Simulation summary

crystal & space group & case & method & remark & result \\
\hline
orthorhombic InAlBSb$_3$ & No. 44 & - & DFT (r2SCAN) & - & lattice constant a 4.182 Å; lattice constant b 4.200 Å; lattice constant c 18.57 Å \\
tetragonal LuPd$_2$Si$_2$ & No. 139 & neutral Si vacancy, 25-atom cell & DFT (r2SCAN) & - & mean outward shift of the defect site's first shell of neighbours -0.064 Å; largest shift of a host atom 0.173 Å \\
monoclinic MgZrTa$_2$O$_8$ & No. 3 & neutral O vacancy (site 4 of 4), 24-atom cell, from the pure elements & DFT (r2SCAN) & - & formation energy 6.38 eV \\
Sr2BiSbO2S3 & Cm & - & SOGGA11 & doubtful: it includes the strain energy of another functional's geometry & energy of mixing from Sr2Sb2O2S3 and Sr2Bi2O2S3 in the C2/m structure 0.318 meV/atom \\
Sr2Mn4Si3Ge & Amm2 & - & optB86b-vdW & - & density of states within about 0.4 eV of the Fermi level 0.884 states/eV per atom; spin polarisation near the Fermi level -15.67 % \\
rhombohedral ordered Cd$_{0.6}$Zn$_{0.4}$Se$_{0.4}$Te$_{0.6}$ & No. 160 & - & MACE-MPA-0 (machine-learned potential) & - & elastic constant C44 13.16 GPa; Poisson's ratio (Hill average) 0.331; longitudinal speed of sound in a polycrystal 3.385 km/s; transverse speed of sound in a polycrystal 1.702 km/s; elastic Debye temperature 180.4 K \\
tetragonal CrNi$_4$ & No. 87 & (001) slab, 6.9 Å film & DFT (LDA) & doubtful: it includes the strain energy of another functional's geometry & surface energy 3.40 J/m² \\
tetragonal NpSbTe & No. 129 & neutral Te vacancy, 24-atom cell & DFT (LDA) & - & density of states within about 0.4 eV of the Fermi level 2.592 states/eV per atom; spin polarisation near the Fermi level 90.05 %; net spin moment of the cell 31.32 μB; largest spin moment on one atom 3.686 μB \\